{"compound": "zinc-blende GaN", "space_group": "F-43m, no. 216", "system": "at 6 GPa", "method": "GGA-PBEsol", "computed band gap [eV]": 1.92, "observed": "GaN (zincblende, F-43m) at ambient pressure: band gap = 3.3 eV (0 K, direct)"}
{"compound": "AuPtSn8", "space_group": "C222, no. 21", "method": "SevenNet-0 (machine-learned potential)", "isotropic shear modulus μ (Hill approximation) [GPa]": 8.61, "aggregate Young's modulus Y (VRH) [GPa]": 24.51}
{"compound": "GePd6Si2", "space_group": "P-6, no. 174", "system": "at 9 GPa", "method": "SevenNet-0 (machine-learned potential)", "average volume per atom [A^3/atom]": 14.2}
{"compound": "Pb3NiNb2O9", "space_group": "Cm", "method": "r²SCAN", "magnetization M [μB per atom]": 0.13}
{"compound": "AlCs3F6", "space_group": "Fm-3m, no. 225", "method": "GGA-PBE", "computed minimum vertical band gap [eV]": 6.258}
{"compound": "ordered In0.5Ga0.5Se0.5S0.5", "space_group": "P3m1, no. 156", "method": "GW (G₀W₀@PBE)", "computed minimum vertical band gap [eV]": 1.353}
{"compound": "ordered Nb0.5Ta0.5Ag", "space_group": "Imm2, no. 44", "system": "at 3 GPa", "method": "LDA", "DOS within ~0.2 eV of EF [states/eV per atom]": 0.635, "⟨vF⟩ [10⁵ m/s]": 4.253}
{"compound": "alpha-GeTe", "space_group": "R3m", "method": "r²SCAN", "computed band gap [eV]": 0.60, "observed": "optical gap = 0.5 eV"}